DFT results

crystal; method; remark; energy of the substitutional Ca above the most stable state of Ca there [eV]; energy of the pair of substitutional Ca and a vacancy on Rh sites above the most stable state of Ca there [eV]
lattice diffusion of Ca in fcc Rh; PBEsol; the same calculation in r2SCAN missed its lab check; 0.00; 1.56